Computed values

ZnAgAu₂ (P4/mmm)
functional: PET-MAD-S 1.6 (machine-learned potential)
lowest optical-branch frequency at the BZ center (negative for an imaginary mode): 56.05 cm^-1